Q: What does r2SCANh give for Mg7Zn16SnS24 [Pm]?
A: The magnetic moment per atom is 0.0 μB per atom.